We ran r²SCAN on YLaCo2Si2 (space group P4mm, #99) and found that its electronic DOS in a window of about ±0.2 eV centered on the Fermi energy is 0.710 states/eV per atom. When GaSi3 (space group Fm-3m, #225) is calculated with revPBE (remark: doubtful), the electronic DOS in a window of about ±0.2 eV centered on the Fermi energy is 0.480 states/eV per atom and the average vF is 12.31 10⁵ m/s. When Hf2MoRu3Si3 (space group Amm2) is calculated with GGA-PBEsol, the electronic DOS in a window of about ±0.2 eV centered on the Fermi energy is 0.581 states/eV per atom. We ran DFT-LDA on SnMoSe4 (space group P3m1, #156) (remark: doubtful) and found that its electronic DOS in a window of about ±0.2 eV centered on the Fermi energy is 0.299 states/eV per atom.